Computed values

According to r2SCAN, rhombohedral Hf<sub>4</sub>TiN<sub>5</sub> in R-3m, no. 166 has a total magnetic moment per atom of 0.0 μ_B/atom.

According to r2SCAN, cubic USb in Pm-3m, no. 221 has a total magnetic moment per atom of 1.5 μ_B/atom.

At the r2SCAN+rVV10 level, tetragonal YCu<sub>4</sub>Zn<sub>2</sub> in I4/mmm, no. 139 shows a total magnetic moment per atom of 0.0 μ_B/atom.

At the r2SCAN level, rhombohedral TaNb<sub>2</sub>C<sub>2</sub> in R-3m, no. 166 shows a total magnetic moment per atom of 0.0 μ_B/atom.